{"compound": "Mg4CuAl intermetallic", "space_group": "I422", "method": "DFT (r2SCAN)", "unit-cell edge length a [Å]": 6.747, "unit-cell parameter c [Å]": 5.084, "mass density [g cm⁻³]": 2.694, "average nearest-neighbor distance ⟨dNN⟩ [Å]": 2.740, "average distance from Al to its 10 nearest neighbors [Å]": 2.779}
{"compound": "SrSc2In3", "space_group": "P4/mmm", "system": "on the lattice of CaSc2In3", "method": "DFT (r2SCAN)", "ρλ figure of merit for c-axis transport [10⁻¹⁶ Ω m²]": 43.58}
{"compound": "titanium niobium silicide TiNb2Si6", "space_group": "C222", "method": "DFT (r2SCAN)", "density of states within about 0.2 eV of the Fermi energy [states/eV per atom]": 0.242}
{"compound": "Ba2H2AtCl", "space_group": "P4mm", "method": "DFT (PBEsol)", "total (electronic + ionic) dielectric constant": 9.0}
{"compound": "cubic CdSe", "space_group": "F-43m", "method": "MN15", "calculated direct gap Eg,dir [eV]": 2.472, "experiment": "band gap = 1.7 eV (zincblende, 300 K)"}
{"compound": "CdZn3Se2Te2", "space_group": "R3m", "method": "DFT (r2SCAN)", "min. optical phonon freq. at Γ (imag. as negative) [1/cm]": 28.51}
{"compound": "Sc3ZrN4", "space_group": "Cmmm", "method": "DFT (r2SCAN)", "volume [A^3/atom]": 11.5}
{"compound": "strontium ruthenium germanide SrRu2Ge2", "space_group": "I4/mmm", "method": "PBEsol+DMFT", "largest paramagnetic-state d-shell local moment at long times [Bohr magnetons]": 0.061, "maximum instantaneous local moment of a d shell [Bohr magnetons]": 1.437, "quasiparticle mass enhancement 1/Z": 1.117}
{"compound": "Y2VSbO8", "space_group": "I-4m2", "method": "DFT (r2SCAN)", "remark": "doubtful", "κL (⊥ c, 300 K) [W m⁻¹ K⁻¹]": 3.804, "Tr(κL)/3 at 300 K with zero isotopic mass variance [W m⁻¹ K⁻¹]": 4.003}
{"compound": "ordered Rb1.5K0.5S", "space_group": "P-4m2", "method": "DFT (PBEsol)", "volume [A^3/atom]": 36.5}
{"compound": "MgNbPt2 intermetallic", "space_group": "P4/mmm", "method": "HSEsol", "min. optical phonon freq. at Γ (imag. as negative) [1/cm]": 93.45}
{"compound": "VZn3 intermetallic", "space_group": "Pm-3m", "method": "PET-OMAD-S (machine-learned potential)", "bulk modulus [GPa]": 132}